When Ge impurity at the Σ5 (310)[001] symmetric tilt grain boundary in face-centered cubic Cu (one solute atom per 0.81 nm²) is calculated with RPBE (remark: only its sign in r2SCAN was checked against measurements), the Rice-Wang change in cleavage work per impurity atom (negative when embrittling), impurity at its minimum-energy site on either cleaved surface is -0.44 eV.
We ran DFT (r2SCAN) on O solute atom in the [001]-tilt Σ5 (210) symmetric grain boundary of bcc Mo (one solute atom per 0.89 nm²) (remark: only its sign was checked against measurements) and found that its Rice-Wang change in work of separation per solute atom, solute left in its as-cleaved position (negative if embrittling) is -1.52 eV and its areal change in separation energy caused by the solute, with no solute rearrangement to other sites on the fracture surface is -0.27 J/m2.
We ran RPBE on S_Si substitutional defect at the coincidence-site interface of tetragonal-phase WSi2(110) and Ti-terminated TiN(111) (one solute atom per 0.71 nm², matched at 4:9 surface cells, rotated by 0.2°, TiN strained by 1.2% and 0.4%) (remark: the same calculation in r2SCAN missed its lab check; an idealized interface, with no sites tried inside the TiN; the conductor would break within itself first) and found that its Rice-Wang strengthening energy per solute atom (positive = strengthening, negative = embrittling), solute remaining on the TiN surface is -2.93 eV.
When Mn substitution for Ni at the (101) TB in MnP-type NiSi (one solute atom per 1.01 nm²) is calculated with RPBE (remark: not checked against measurements; the fracture surfaces are metastable), the Rice-Wang change in cleavage work per impurity atom (negative when embrittling), impurity at its minimum-energy site on either cleaved surface is -0.43 eV.
We ran RPBE on Co at the coincidence-site interface joining Cu(001) to TiN(001) (one solute atom per 0.83 nm², matched at 13:9 surface cells, rotated by 33.7°, TiN strained by 1.5% and 1.5%) (remark: the same calculation in r2SCAN missed its lab check; an idealized interface, with no sites tried inside the TiN) and found that its Rice-Wang change in work of separation per solute atom, solute on the Cu fracture surface (negative if embrittling) is 0.73 eV.
When Mn at the Ir/β-Si3N4 coincidence phase boundary, (111) plane of Ir against (0001) plane of β-Si3N4 (one solute atom per 1.60 nm², matched at 25:3 surface cells, rotated by 30°, Si3N4 strained by 3.2% and 3.2%) is calculated with DFT (r2SCAN) (remark: this method missed its lab check; an idealized interface, with no sites tried inside the Si3N4), the Rice-Wang change in work of separation per solute atom, solute on the Ir fracture surface (negative if embrittling) is 0.24 eV and the Δ(2γ_int), solute on the Ir fracture surface is 0.02 J/m2.
When P substituting for Mo at the coincidence interface of tetragonal MoSi2(110) with Ta-terminated WC-type TaN(0001) (one solute atom per 0.71 nm², matched at 4:9 surface cells, rotated by 0.1°, TaN strained by 2.8% and 2.5%) is calculated with RPBE (remark: the same calculation in r2SCAN missed its lab check; an idealized interface, with no sites tried inside the TaN; the conductor would break within itself first), the Rice-Wang strengthening energy per solute atom (positive = strengthening, negative = embrittling), solute remaining on the MoSi2 surface is -0.57 eV.
When H at the Mo(110)/TaN(0001) coincidence interface with N-terminated WC-type TaN (one solute atom per 1.05 nm², matched at 15:14 surface cells, rotated by 0.4°, TaN strained by 1.4% and -0.7%) is calculated with DFT (r2SCAN) (remark: this method missed its lab check; an idealized interface, with no sites tried inside the TaN; the fracture surfaces are metastable), the Rice-Wang strengthening energy per solute atom (positive = strengthening, negative = embrittling), solute remaining on the TaN surface is -1.05 eV and the ΔW_sep/A, solute on the TaN fracture surface is -0.16 J/m2.